Calculated properties

r²SCAN predicts that an O atom (bonded to 1 In, 1 Ga and 2 Zn; 3.17 Å from the defect) at interstitial H (charge -1; as a hydroxyl; nearest metals Ga at 2.6 Å, Zn at 2.6 Å, Zn at 2.8 Å, In at 2.9 Å and In at 3.1 Å) in glassy InGaZnO4 (remark: such values missed their lab check; a learned potential made the glass; metals trap two of the electrons, and in HSE06 such forms are almost never as stable as charge +1) has a NQCC C_Q for ¹⁷O of -2.46 MHz and an asymmetry parameter of the nuclear quadrupole interaction of 0.42.